Computed values

When ordered ZnSe0.5Te0.5 (space group No. 160) is calculated with HSE06@PBE, the computed width of the largest electronic gap close to EF is 1.537 eV and the computed energy separation between the highest filled and lowest empty states is 1.537 eV. Measurements on ZnSe0.5Te0.5 (alloy, F-43m) find a band gap of 2.3 eV. We ran DFT (PBE) on a (10-10) film of gallium(III) phosphide (approximately 10 Å thick, with Sb on the outermost P sites) and found that its computed bandgap is 0.0 eV.